- MgZr6Al (Amm2, #38): r2SCAN E_form -0.15 eV/atom
- MgCuSTe (P4/mmm), at 1.5 GPa: r2SCAN atomic volume 19.5 Å³/atom
- MgFeIr (Imma), spins 90° spiral: PBEsol average nearest-neighbor distance 2.570 Å
- MgCdSe2 (P3m1): PBEsol+D3(BJ) structural energy difference relative to the P-6m2 form -52.81 meV/atom
- Ti2W2CoPt3Si8 (C2/m, #12): PBEsol DOS near E_F (about ±0.4 eV) 0.465 states/eV per atom
- SrAuBiSe3 (P21/m): HSE06 calculated energy band gap 0.00 eV
- Pb3MgS4 (Cmmm): MACE-MPA-0 (machine-learned potential) atomic volume 25.0 Å³/atom
- TiFe2Ga (Fm-3m, #225): AM05 (remark: doubtful: the cells may differ in a second way, such as a distortion that only some of them made, so their differences needn't come from the stated change) DOS near E_F (about ±0.2 eV) 0.912 states/eV per atom